Within B3LYP-D4/C-PCM with 12 explicit outer waters, aqueous [Zn(C6H5O3)(H2O)4]⁺ (octahedral, singlet, ligand bound by 1 carbonyl O and 1 phenolic O; ligand, in any protonation state: maltolate) (remark: a structure keeps a stray imaginary mode) is found to have a mean bond length from Zn to the ligand's phenolic O of 2.105 Å, a mean bond length from Zn to the ligand's carbonyl O of 2.108 Å, a mean bond length from Zn to water of 2.156 Å, a number of hydrogen bonds donated to the outer waters of 7 and a number of hydrogen bonds accepted from the outer waters of 6.